First-principles data

nearest-neighbor O_Se–O_Se pair on opposite sides of a free-standing 2H-MoSe2 monolayer by DFT-HSE06 (remark: such sites, shapes and spins missed their lab check) -> N_↑ − N_↓ (q = 0) 0.0 μB, N_↑ − N_↓ (q = -1) 1 μB
interstitial H near the interface of GeO2 on Ge(001), 7.7 Å into the Ge from interface 2, bonded to 2 Ge at charge +1, bonded to 1 Ge at charge -1 by DFT-HSE06 (remark: one site in one model) -> net spin polarization N↑ − N↓ in charge state +1 0.00 μB, minimum bond length at the H atom (H–Ge bond), charge state +1 1.660 Å, IAO-based partial atomic charge on H at total charge +1 -0.10 e